With r2SCAN+rVV10, we obtain for the bismuth (11-1) surface [C2/m] (remark: perhaps lowered by a distortion) a specific surface energy of 0.4 J m⁻². Experiment gives Bi (phase not stated) a mean surface energy of 0.55 J/m² (523 K, approximate value).
With r2SCAN, we obtain for the (101) surface of InAlBi2 [I-42d] a specific surface energy of 0.5 J m⁻².
With r2SCAN+rVV10, we obtain for the HfAsTe (010) surface [Immm] a specific surface energy of 0.8 J m⁻².
With r2SCAN, we obtain for the Mn<sub>7</sub>F<sub>16</sub> (02-21) surface [R-3] a specific surface energy of 0.6 J m⁻².
Calculations on the (10-4) surface of Bi4(P2Se6)3 [P21/c] with r2SCAN+rVV10 yield a specific surface energy of 0.3 J m⁻².
With r2SCAN, we obtain for the (010) surface of YZr2N3 [Immm] a specific surface energy of 1.4 J m⁻².
Calculations on the (102) surface of Pd8Sn2Ge [P4/mmm] with r2SCAN yield a specific surface energy of 1.4 J m⁻².
With r2SCAN+rVV10, we obtain for the (001) surface of NaSbS2 [C2/m] (remark: perhaps lowered by a distortion) a specific surface energy of 0.3 J m⁻².
Calculations on the Zr<sub>3</sub>Ag<sub>4</sub> (112) surface [I4/mmm] with r2SCAN yield a specific surface energy of 1.6 J m⁻².
Calculations on the (213) surface of YPt2B2C [I4/mmm] with r2SCAN yield a specific surface energy of 1.6 J m⁻².
With LDA, we obtain for the Li<sub>2</sub>Ba<sub>6</sub>Zn (100) surface [Fmmm] a specific surface energy of 0.4 J m⁻².
Calculations on the (102) surface of Sn3Se3S [P21/m] with r2SCAN+rVV10 yield a specific surface energy of 0.3 J m⁻².